DFT results

1. OH-terminated amorphous SiO2 (4.1 OH nm⁻²), band of the wag of CH2 bonded to C and Si (mixed with the rock of CH3 bonded to C; one mode per cell) at the reacting site after the step O-H* + Si(nPr)(OMe)3 → O-Si(nPr)(OMe)2* + MeOH, cell area 1.5 nm²: r2SCAN+rVV10 (remark: one small patch, and a learned potential made the glass; the product may have lower forms) share of the named motion in the band 56 %
2. otherwise H-covered Si(110), band of the bend of SiH bonded to three Si (mixed with the bend of SiH bonded to Ge and two Si; 2 modes per cell) at the reacting site after the step SiH2Cl2(g) → SiHCl2* + H* (at two bonded surface atoms (bare Ge and bare Ge)), 1.3 nm² cell: r2SCAN+rVV10 (remark: the product may have lower forms) share of the named motion in the band 63 %